Simulation summary

r²SCAN with HSE06 band edges predicts that a Be-for-B substitution in BCuO2 [I-42d, No. 122] (remark: further charges may be stable; Its formation energy is below zero at every Fermi level, so either the crystal takes up this defect in bulk, or a competing phase that would limit it isn't listed) has an emission width at 300 K (electron capture at charge 0) of 0.59 eV.

r²SCAN with HSE06 band edges predicts that a Sb-for-Ge substitution in GeO5Pb3 [P2_1, No. 4] has an emission width at 300 K (hole capture at charge -1) of 0.58 eV.

r²SCAN with HSE06 band edges gives an O self-interstitial in samarium iodate (Sm(IO3)3) [P2_1/c, No. 14] (remark: further charges may be stable) an emission width at 300 K (hole capture at charge -2) of 0.58 eV.

r²SCAN+rVV10 with HSE06 band edges predicts that Ba on Rb's site in RbTi2Br9 [P2/c] has an emission width at 300 K (hole capture at charge 0) of 0.31 eV.